Simulation summary

With N12, we obtain for CsTlHgS2 (#13) a calculated band gap of 1.87 eV.